zinc-blende AlN co-doped with 4.17% Zn on the cation sublattice and 4.17% O on the anion sublattice, stress-free, one quasi-random Al46Zn2N46O2 cell
functional: r2SCAN+rVV10
effective number of nearest neighbors of Al: 4.0
d_mean(Al), bond length: 1.887 angstrom
effective number of nearest neighbors of Zn: 3.7
d_mean(Zn), bond length: 1.996 angstrom
effective number of nearest neighbors of N: 4.0
d_mean(N), bond length: 1.889 angstrom

Y-alloyed layered hexagonal AlN (buckling fixed at zero) with an overall Y cation fraction of 25% and doped and undoped layers alternating along the c axis, stress-free, Al36Y12N48 cell
functional: r2SCAN+rVV10
effective number of nearest neighbors of Al: 4.2
d_mean(Al), bond length: 1.960 angstrom
effective number of nearest neighbors of Y: 4.8
d_mean(Y), bond length: 2.240 angstrom
effective number of nearest neighbors of N: 3.9
d_mean(N), bond length: 1.998 angstrom